DFT results

Formula	Symmetry	Method	Average distance from the Zn site to its 2 nearest neighbors [Å]
ordered Cd0.75Zn0.25O	C2/m, #12	DFT-PBE	2.231
Zn3Bi2S2Cl8	C2/m, #12	r²SCAN+D3(BJ)	2.259